crystal; space group; case; theory; result
Ga2InAs2Sb; No. 44; (100) facet, slab thickness = 8.4 Å; LDA; electron affinity 3.9 eV
Al5NbTi2; No. 139; In dopant on an Al site (InAl) (next to 8 Al and 4 Nb), substituted fraction x = 1/25; r2SCAN; substitution energy 0.9 eV
Ga2Zn2Sc; No. 139; Al dopant on a Ga site (AlGa), substituted fraction x = 1/10; PBEsol; density of states within about 0.4 eV of the Fermi level 0.265 states/eV per atom
ordered Ga0.8Al0.2As0.2Sb0.8; No. 44; neutral Al-on-Ga antisite defect (AlGa) (site 3 of 4), 50-atom supercell; HISS+SOC; "calculated widest gap near the Fermi level 1.067 eV; calculated gap between filled and empty levels 1.067 eV"